Compound	Symmetry	Case	Functional	Remark	Result
surface-bound CH₂CCH on IrSi (011) in the b < a < c axis setting, Si-terminated	-	-	RPBE//rev-vdW-DF2	the same calculation in rev-vdW-DF2 missed its lab check	formation energy (against CH4(g) and H2(g)) 4.58 eV
TiCl₂* → TiCl* + Cl* on C49 TiSi₂(021) (Si-terminated, a < c < b setting)	-	-	RPBE//rev-vdW-DF2	-	activation barrier from the adsorbed reactant 0.02 eV
exchange reaction RhCl₃(g) + BH₃(g) → RhHCl₂(g) + BH₂Cl(g)	-	-	PBE0-D3(BJ)//ωB97X-D3(BJ)	not checked against measurements; a ground state's spin is unsure; part of the path wasn't followed, so the barrier may be higher	transition-state enthalpy at 298 K (relative to the separated reactants, singlet path, step 1 of 2) -148.3 kJ/mol
aqueous cleavage of the Ge-H bond of GeH(GeH3)2-H (a cluster model of germanium) by HF with H3O⁺	-	direct mechanism with no adduct intermediate, 3 additional explicit waters, preformed etchant complex at 1 mol/L	ωB97M-V/SMD//B3LYP-D4	this method missed its lab check; ωB97M-V's barriers for Ge and SiGe are far above those from measured etch rates	gas-phase electronic part of the Gibbs energy barrier at 25 °C 65.9 kJ/mol; continuum solvation part of the Gibbs energy barrier at 25 °C 14.2 kJ/mol; zero-point part of the Gibbs energy barrier at 25 °C -1.2 kJ/mol; thermal enthalpy part of the Gibbs energy barrier at 25 °C 2.5 kJ/mol; entropic (-TΔS) part of the Gibbs energy barrier at 25 °C 50.4 kJ/mol
adsorbate-free W(110) against model SiOCH (methylated a-SiO₂, 2.8 Si-bound CH₃ and 1.4 OH per square nanometre)	-	initial uptake of WCl5 with no inhibitor, p_precursor = 10 Pa	transition-state theory on rev-vdW-DF2//r²SCAN+rVV10 (no better than guessing on published processes)	this method missed its lab check on sticking probabilities; first steps on ideal surfaces, not a film's selectivity; one patch of a glass that a learned potential made; the slab may have a lower form; this approach missed its lab check on selectivity; uptake on W(110) may be too high	log10 of the uptake rate on W(110) over that on SiOCH (250 °C) 3.3; log10 of the uptake rate on W(110) over that on SiOCH (400 °C) 3.7; log10 of the uptake rate on W(110) over that on SiOCH (550 °C) 3.9
amorphous In-Ga-Zn oxide (In:Ga:Zn = 3:1:1)	-	O atom (bonded to 2 In and 1 Ga; 3.98 Å from the defect) at interstitial H (charge -1; as H on metal; nearest metals Zn at 1.7 Å, In at 1.9 Å, In at 3.0 Å, In at 3.3 Å and Ga at 3.4 Å)	DFT (r2SCAN)	not checked against measurements; a learned potential made the glass; usually not the lowest form at this charge; without the cell's charged background, about 0.2 eV higher per unit of positive charge; with the core hole its sign may differ	initial-state O 1s binding-energy shift (relative to its element's mean in the defect-free film) -0.41 eV; initial-state O 1s binding-energy shift (relative to the same atom without the defect) 0.04 eV
gas-phase dissociation WCl5(NHMe) → WCl4(NHMe) + Cl	-	-	ωB97M-V//ωB97X-D3(BJ)	not checked against measurements	bond dissociation energy at 0 K 1.81 eV
EtSH adsorbed on dried amorphous SiO2, with strained, exposed Si and 1.4 free OH per nm²	-	coverage 0.69 per nm², reacted: split into C2H5S (on Si) and H (on O), 1 S-H bond opened	RPBE-D3//r²SCAN+rVV10	the same calculation in r2SCAN+rVV10 missed its lab check; one small patch, and a learned potential made the glass; the surface is metastable, as it has a lower form; other products may be lower	reactive adsorption energy from the gas (negative if exothermic) -1.08 eV
zinc-blende GeSi	F-43m	interstitial Cr, with the pure elements as reservoirs	rev-vdW-DF2 with HSE06 band edges	a lower state may be missing; not checked against measurements	formation energy with Fermi level in mid gap 2.39 eV; most stable charge with Fermi level in mid gap 1 e
S at the asymmetric 52.2° grain boundary (3 -4 0)/(2 -11 10) (Σ75) in fcc Cu	-	lowest arrangement found, 8.34 solute atoms per nm²	DFT-PBEsol	not checked against measurements; the solute changed the boundary's structure; a lower structure may exist	segregation energy from its most stable site in bulk Cu (negative if bound) (mean per solute atom) -1.03 eV
aluminum nitride (AlN)	-	boron-for-nitrogen substitution (B(N)), q = +4, B relaxed off-site to a vacancy–interstitial-like geometry, no electron–phonon scattering, defect density 1e20 cm⁻³	r²SCAN + T-matrix and Boltzmann transport	this method missed its lab check on dopants that give free carriers; the defect's scattering is probably a little low	mean phonon-defect scattering rate (2 THz) 1.7 ns⁻¹; mean phonon-defect scattering rate (3 THz) 10 ns⁻¹; mean phonon-defect scattering rate (4 THz) 89 ns⁻¹; mean phonon-defect scattering rate (6 THz) 270 ns⁻¹; mean phonon-defect scattering rate (8 THz) 260 ns⁻¹; mean phonon-defect scattering rate (12 THz) 250 ns⁻¹
gaseous MoF5(OH)	-	name: pentafluoro(hydroxo)molybdenum	ωB97M-V//ωB97X-D3(BJ)	-	Mo 4d share of the extra electron's orbital in the relaxed anion 64 %; F 2p share of the extra electron's orbital in the relaxed anion 23 %; share of the extra electron's orbital in the relaxed anion that lies outside the free atoms' occupied shells 7 %; root-mean-square radius of the extra electron's orbital in the relaxed anion 1.3 Å